First-principles data

Zr3Mn3Ge2Si (space group P-62m), (10-10) surface, 5.7 Å film by HSE06 → calculated band gap 0.00 eV
As6CsNa15Rb2 (space group P31m, #157) by TASK → calculated band gap 1.40 eV
AlGaN4Sc2 (space group P1, #1) by LAK → calculated band gap 1.66 eV
Se4Ta(110) slab (space group P4/mcc, #124), d_slab = 16.7 Å by PBEsol → calculated band gap 0.00 eV
AsBiSr(001) slab (space group Cmcm, #63), d_slab = 10.8 Å by HSE06 → calculated band gap 0.00 eV
GaIr2Ti(100) slab (space group I4/mmm, #139), d_slab = 6.1 Å by HSE06 → calculated band gap 0.00 eV
Co3FePd2(11-20) slab (space group P3m1, #156), d_slab = 6.5 Å by HSE06 → calculated band gap 0.00 eV
Al3Cu7(100) slab (space group C2/m, #12), d_slab = 6.4 Å by HSE06 → calculated band gap 0.00 eV